First-principles data

Compound  System  Method  Remark  ¹¹B isotropic HFCC [MHz]  Dipolar hyperfine coupling T of ¹¹B (A∥ = a_iso + 2T) [MHz]
zincblende BN  C–C complex (C_N–C_N), charge -1, spin 1/2, about C2v symmetry, nucleus: B with 1 C at 1.56 Å and 3 N at 1.57 to 1.58 Å, 1.56 Å from the atom with the most spin, mean of 4 alike  DFT-HSE06  in a test radical the isotropic part was over 25% off the all-electron value  -9.86  1.09